Calculated properties

compound  space group  system  theory  remark  result  experimental value
HfSn3Se4S4  Cm  2 + 2 superlattice  optB88-vdW  doubtful  density of states within about 0.4 eV of the Fermi level 0.140 states/eV per atom  -
TaNbCN  P-6m2  2 + 2 superlattice  PET-MAD-S 1.6 (machine-learned potential)  -  formation energy -0.9 eV/atom  -
Cd2Se2TeZn  Imm2, no. 44  -  PBE  -  hole mass (harmonic mean over directions) 0.134 m_e  -
aluminium arsenide  -  -  LDA  -  shear modulus (Hill average) 42.79 GPa; Young's modulus (Hill average) 107.7 GPa; elastic constant C11 113.2 GPa; elastic constant C12 54.92 GPa; elastic constant C44 55.39 GPa  shear modulus 44 GPa, Young's modulus 116 GPa, C11 119.3 GPa (zinc blende, 300 K), C12 57.2 GPa (zinc blende, 300 K), C44 59 GPa
BiSbSeTe2  -  atomically thin sheet, bilayer, 180° twist, Te on top of Te  r²SCAN+rVV10  doubtful  electron affinity 4.4 eV  -
Cd4S3Se  Amm2, no. 38  -  PET-OMat-S (machine-learned potential)  -  volume 27 Å³/atom  -
AlGaO3  Cm, no. 8  -  PBEsol  -  lattice constant a 12.02 Å; lattice constant b 2.978 Å; lattice constant c 5.732 Å; density 4.825 g/cm³; mean distance to the nearest neighbour 1.825 Å; β of the conventional cell 103.9 °  -
GeN2OSi  Cm, no. 8  2:2 superlattice  PBEsol0  -  calculated band gap 5.4 eV  -
PtSeTe  P3m1  -  PBE  -  density of states within about 0.4 eV of the Fermi level 0.317 states/eV per atom  -
Cd2MgO4Zn  Pm, no. 6  2:2 superlattice  MACE-MPA-0 (machine-learned potential)  -  volume 14 Å³/atom  -
FeBr2  -  sheet, two layers, turned 180°, Br over Br  LDA  -  magnetic moment 1.3 μB/atom  -
AgAu  P4/nmm  2 + 2 superlattice  PBEsol  doubtful: the k-mesh, or the interpolation on it, may be too coarse  density of states within about 0.4 eV of the Fermi level 0.286 states/eV per atom  -